DFT results

a-SiO2 (4.1 OH/nm²), reaction O-[C2H6ClSi]* + Ru(EtCp)2 → O-Ru(EtCp)* + [C2H6ClSi]EtCp (Ru(EtCp)2 = bis(ethylcyclopentadienyl)ruthenium) at a full inhibitor layer of dichlorodimethylsilane (bound by SiMe2Cl2 + H* → SiC2H6Cl* + HCl; 2.8 per nm²), 1.45 nm² cell; HSE06-D3(BJ)//r²SCAN+rVV10 (remark: not checked against measurements; from a constrained structure, not a true saddle; one patch of a glass that a learned potential made; the slab has a lower form); ΔE‡ relative to the separated reactants: 4.47 eV; activation energy Ea referenced to the adsorbed state: 5.16 eV
a-Si3N4 surface bearing 4.3 NH2 groups and 4.3 NH groups per nm², reaction [C7H5O2]* + Ru(EtCp)2 → EtCp* + [C7H5O2]Ru(EtCp) (Ru(EtCp)2 = bis(ethylcyclopentadienyl)ruthenium) at a full inhibitor layer of benzoic acid (bound by PhCOOH + NH2* → C7H5O2* + NH3; 4.3 per nm²), 1.16 nm² cell; r²SCAN+rVV10 (remark: not checked against measurements; from a constrained structure, not a true saddle; its edge-sharing tetrahedra may be unusually reactive; one patch of a glass that a learned potential made; the slab has a lower form); ΔE‡ relative to the separated reactants: 10.09 eV; activation energy Ea referenced to the adsorbed state: 10.79 eV
Ru (0001), bare, reaction [C5H7O2]* + HfCp2Cl2 → Cl* + [C5H7O2]Hf(C5H5)2Cl* (HfCp2Cl2 = dichlorobis(cyclopentadienyl)hafnium) at a full inhibitor layer of acetylacetone (enol) (bound by Hacac → C5H7O2* + ½ H2; 2.5 per nm²), 1.57 nm² cell; rev-vdW-DF2//r²SCAN+rVV10 (remark: not checked against measurements; an unconfirmed saddle); ΔE‡ relative to the separated reactants: 0.20 eV; activation energy Ea referenced to the adsorbed state: 1.04 eV
W (110), bare, reaction [C2H6N]* + HfI4 → I* + [C2H6N]HfI3 at a full inhibitor layer of bis(dimethylamino)dimethylsilane (bound by SiMe2(NMe2)2 → SiC4H12N* + C2H6N*; 1.3 per nm²), 1.48 nm² cell; optB88-vdW//r²SCAN+rVV10 (remark: not checked against measurements; an unconfirmed saddle); ΔE‡ relative to the separated reactants: 0.09 eV; activation energy Ea referenced to the adsorbed state: 0.78 eV